DFT results

At the r2SCAN level, Y3Mg3RhCuAl [P-6, No. 174] (remark: metallic, and in good metals electrons carry most of the heat) shows a bulk over shear modulus of 2.36, a longitudinal sound speed of 4.76 km/s, a transverse sound speed of 2.48 km/s, a mean sound speed of 2.77 km/s, a Debye temperature of 295 K and a minimum lattice thermal conductivity of 0.69 W/(m K). According to r2SCAN, Ba7CaIr2O12 [R32] has a bulk over shear modulus of 2.25, a longitudinal sound speed of 4.65 km/s, a transverse sound speed of 2.46 km/s, a mean sound speed of 2.75 km/s, a Debye temperature of 319 K and a minimum lattice thermal conductivity of 0.81 W/(m K). According to r2SCAN+U, Cu2NiF9 [C2, No. 5] has a bulk over shear modulus of 1.41, a longitudinal sound speed of 5.86 km/s, a transverse sound speed of 3.54 km/s, a mean sound speed of 3.92 km/s, a Debye temperature of 496 K and a minimum lattice thermal conductivity of 1.3 W/(m K). According to r2SCAN, La8NiCu2 [C2/m, No. 12] (remark: metallic, and in good metals electrons carry most of the heat) has a bulk over shear modulus of 3.54, a longitudinal sound speed of 2.83 km/s, a transverse sound speed of 1.28 km/s, a mean sound speed of 1.44 km/s, a Debye temperature of 140 K and a minimum lattice thermal conductivity of 0.32 W/(m K).